{"formula": "BaGa2B2Se7", "sg": "R32", "xc": "DFT-PBEsol", "lowest optical phonon at the zone centre (negative if imaginary) [cm⁻¹]": -115.5}
{"formula": "rhombohedral Al2Ga2Y3N7", "sg": "R3m, rhombohedral", "xc": "PET-OMat-S (machine-learned potential)", "lowest optical phonon at the zone centre (negative if imaginary) [cm⁻¹]": -163.5}
{"formula": "monoclinic Ti3Zr2Ge4", "sg": "P21/c, monoclinic", "xc": "PET-OMat-S (machine-learned potential)", "lowest optical phonon at the zone centre (negative if imaginary) [cm⁻¹]": 101.1}
{"formula": "hexagonal CuZrSi", "sg": "P63/mmc, hexagonal", "xc": "DFT-PBEsol", "lowest optical phonon at the zone centre (negative if imaginary) [cm⁻¹]": 107.1}
{"formula": "trigonal ZrLi2Br6", "sg": "P-31m, trigonal", "xc": "MACE-MPA-0+D3(BJ) (machine-learned potential)", "lowest optical phonon at the zone centre (negative if imaginary) [cm⁻¹]": 69.07}
{"formula": "FeRhPd2", "sg": "P4/mmm", "xc": "DFT-PBEsol", "lowest optical phonon at the zone centre (negative if imaginary) [cm⁻¹]": 144.7}
{"formula": "rhombohedral Pb2SrSb2", "sg": "R-3m, rhombohedral", "xc": "MACE-MPA-0 (machine-learned potential)", "lowest optical phonon at the zone centre (negative if imaginary) [cm⁻¹]": 33.59}
{"formula": "tetragonal MnMoTaV", "sg": "P42/mmc, tetragonal", "xc": "SevenNet-l3i5 (machine-learned potential)", "lowest optical phonon at the zone centre (negative if imaginary) [cm⁻¹]": 99.07}
{"formula": "triclinic C5H4P2O3Te2", "sg": "P-1, triclinic", "xc": "rVV10", "lowest optical phonon at the zone centre (negative if imaginary) [cm⁻¹]": -80.58}
{"formula": "IrCo2Cu2Al", "sg": "Imm2", "xc": "PET-OMat-S (machine-learned potential)", "lowest optical phonon at the zone centre (negative if imaginary) [cm⁻¹]": -117.2}
{"formula": "tetragonal HfZn2Se4", "sg": "I-42m, tetragonal", "xc": "DFT-PBEsol", "lowest optical phonon at the zone centre (negative if imaginary) [cm⁻¹]": 56.98}
{"formula": "cubic AlFeRuTa", "sg": "F-43m, cubic", "xc": "MACE-MPA-0 (machine-learned potential)", "lowest optical phonon at the zone centre (negative if imaginary) [cm⁻¹]": 190.7}